Calculated properties

## Pt-Ru-Ga-Al compound PtRu2GaAl2 in Cmmm, no. 65, at 10 GPa
PBE+SOC results
calculated band gap: 0.00 eV

## ordered Ga0.5Al0.5As in P3m1, no. 156
DFT (PBE) results
calculated band gap: 0.59 eV